First-principles data

Task: estimate the AM05 result for a neutral W vacancy in WMoSiGe3 [Cm] (36-atom cell).
Answer: N(E) within ~0.4 eV of EF 0.201 states/eV per atom

Q: What does r²SCAN give for CdEuSn [P63mc]?
A: The degree of spin polarisation around EF is 96.04 % and the maximum local spin moment is 6.946 μB.